DFT results

- wurtzite ZnO with In on 8.33% of the cation sites and compensating vacancies on 4.17% of the cation sites, stress-free, one quasi-random Zn42In4O48 cell, single domain: LDA (remark: not checked against measurements) elastic constant C11 189 GPa, elastic constant C12 119 GPa, elastic constant C13 100 GPa, elastic constant C33 162 GPa, elastic constant C44 36 GPa
- HfO2/SiO2 bilayer on (001) silicon, O atom (bonded to 1 Si at 1.57 Å and 1 Hf at 1.99 Å with an angle of 127°; 2.5 Å from the defect's centre; 0.3 Å into the amorphous HfO2 from the SiO2/HfO2 interface nearest the channel's upper face) at an O vacancy (charge 0; 2.7 Å into the amorphous HfO2 from the SiO2/HfO2 interface nearest the channel's upper face) in a stack: r2SCAN ΔSCF on HSE06 geometries (remark: atoms' shifts narrowly missed their lab check; one small model of the interface) core-level O 1s binding-energy shift (relative to the same atom without the defect) 0.04 eV
- Si-site vacancy in the interface region of SiO2 on a 4H-SiC(1-100) substrate, 1.0 Å into the 4H-SiC from interface 1, at a site bonded to 3 C + 1 O: TASK (remark: one site in one model; the defect moves or rebonds away from this site; includes a wider rearrangement of the stack; the same calculation in HSE06 missed its lab check) effective correlation energy U (charge +1) -0.46 eV, effective correlation energy U (charge 0) 1.23 eV
- initially bare GaN(10-10) surface at HBr coverage of 6.1 nm⁻², 0.99 nm² cell: r2SCAN+rVV10 number of broken back bonds in the cell 0
- amorphous In-Ga mixed oxide with a molar In-to-Ga ratio of 3:1, O atom (bonded to 2 In and 1 Ga; 2.89 Å from the defect) at interstitial H (charge +1; as a hydroxyl; nearest metals Ga at 2.4 Å, In at 2.6 Å, In at 2.7 Å, In at 2.9 Å and In at 3.1 Å): r2SCAN (remark: not checked against measurements; a learned potential made the glass; without the cell's charged background, about 0.2 eV higher per unit of positive charge; with the core hole its sign may differ) initial-state O 1s binding-energy shift (relative to its element's mean in the defect-free film) 0.13 eV, initial-state O 1s binding-energy shift (relative to the same atom without the defect) 0.01 eV
- Pca2₁ HfO2 with Ba on 3.12% and Nb on 6.25% of the cation sites, stress-free, one quasi-random Hf29Nb2BaO64 cell, uniform polarization reversal through the tetragonal structure: PBEsol (remark: the same calculation in r2SCAN+rVV10 missed its lab check; real films switch at far lower fields) intrinsic coercive field from the path's steepest slope (forward) 13.9 MV/cm, intrinsic coercive field from the path's steepest slope (backward) 13.5 MV/cm
- single Nb atom adsorbed at the B step edge (triangular microfacet) of Pd(111): RPBE (remark: the same calculation in r2SCAN+rVV10 missed its lab check on barriers; the adatom is metastable, as it's lower once it enters or rearranges the surface; the slab's magnetism may be an artefact) hopping barrier on the upper terrace 0.020 eV, hopping barrier along the step's foot 0.220 eV, barrier for descending the step by a hop, from its upper edge 1.248 eV, Ehrlich-Schwoebel barrier by a hop (descent saddle less terrace saddle) 1.228 eV, barrier for descending the step by exchange, from its upper edge 0.074 eV, Ehrlich-Schwoebel barrier by exchange (descent saddle less terrace saddle) 0.054 eV
- a shorted capacitor of wurtzite GaN (0001) between SrO-ended SrVO3(001) electrodes, 8 cation planes thick, cubic perovskite SrVO3 strained to fit the film, abrupt single-domain model: r2SCAN+rVV10 (remark: not checked against measurements; an electrode reconstructed; carriers spilled into the film in r2SCAN+rVV10, so barriers and fields reflect a pinned band edge, not the interface) out-of-plane zero-field polarization of the structure in the film's middle (counted from the layered hexagonal structure) 125.5 μC/cm²